Calculated properties

| Formula | Method | Remark | Site-exchange rate per path with a top-layer atom, 25 °C [s⁻¹] | Site-exchange rate per path with a top-layer atom, 100 °C [s⁻¹] | Site-exchange rate per path with a top-layer atom, 250 °C [s⁻¹] |
|---|---|---|---|---|---|
| one adsorbed Al atom on a (110)-oriented Cu substrate compressed by 3% along both in-plane directions | transition-state theory on PBEsol with r2SCAN+rVV10's prefactor | not checked against measurements; the adatom is metastable, as it's lower once it enters or rearranges the surface; the prefactor is assumed, and may be tenfold off | 2.3e+10 | 7.3e+10 | 2.7e+11 |